First-principles data

Crystal  Symmetry  Method  Mixing enthalpy with respect to Pmm2 PbHg2ZnTe4 and Pmm2 PbHg2ZnS4 [meV per atom]
orthorhombic PbHg2ZnTeS3  Pmm2, orthorhombic  PBE0  -2.319